Calculated properties

## orthorhombic Fe3O2F4 in Pmn21
GGA-PBE results
remark: not the ground state
formation energy: -1.69 eV per atom

## trigonal ordered Mg0.5Zn0.5Se in P3m1, -0.5% [1-100] uniaxial strain
GGA-PBE results
mean atomic volume: 25.2 Å³/atom

## orthorhombic ordered Ga0.75Al0.25P0.5As0.5 in Amm2, +2.4% [010] uniaxial strain
HSE06@PBE results
calculated lowest direct band-gap energy E_dir: 1.632 eV

## β-Si3N4
HSE06@PBE results
calculated VBM–CBM gap: 5.84 eV
measured: Si3N4 (amorphous): band gap 5.0 eV (approximate value)

## bcc Fe in Im-3m
GGA-PBE results
lattice constant a: 2.836 Å
density: 8.134 g/cm³
avg. NN distance rNN: 2.456 Å
shortest Fe–neighbor distance in the first coordination shell: 2.456 Å
maximum distance from Fe to its first-shell neighbors: 2.456 Å
measured: a = 2.87 Å (298 K), density 7.874 g/cm³ (at STP)

## trigonal NiCuSn3 in P3m1
WC results
average DOS within approximately ±0.2 eV of the Fermi level: 0.494 states/eV per atom

## MoO3, free-standing 2D crystal
GGA-PBEsol results
electron affinity χ: 6.82 eV

## fcc Ru
WC results
average DOS within approximately ±0.2 eV of the Fermi level: 1.056 states/eV per atom
average band velocity magnitude at EF: 6.915 10⁵ m/s

## tetragonal CaAg2GeO4 in I-42m
GGA-PBE results
remark: doubtful: it includes the strain energy of another functional's geometry
formation energy: -1.35 eV per atom

## wurtzite MgTe in P63mc
GGA-PBE results
lowest zone-centre optic mode frequency (negative when imaginary): 39.32 cm^-1
ε∞ (isotropic average): 5.481

## BiScO3 in Pnma, +3% uniaxial strain along [100], other dimensions held
GGA-PBEsol results
strain energy per atom: 8.484 meV per atom
uniaxial tensile stress (negative in compression): 7.292 GPa

## orthorhombic VTaGe4 in Pmc21
PET-OMat-S (machine-learned potential) results
compression modulus: 137 GPa

## trigonal ordered Si0.5Sn0.5 in P3m1, -1.5% biaxial strain parallel to (0001)
GFN1-xTB (tight binding) results
strain energy per atom: 3.687 meV per atom
mean biaxial stress (tension positive): -1.568 GPa

## rhombohedral Ti4CrN5 in R-3m, P = 12 GPa
MACE-MPA-0 (machine-learned potential) results
mean atomic volume: 8.9 Å³/atom

## ferruccite (NaBF4), -0.5% biaxial strain parallel to (100)
RPBE results
strain energy per atom: 0.124 meV per atom
mean biaxial stress (tension positive): -0.310 GPa

## tetragonal ordered KCaAs0.5P0.5 in P4mm
DFT-LDA results
electron band mass: 0.29 m_0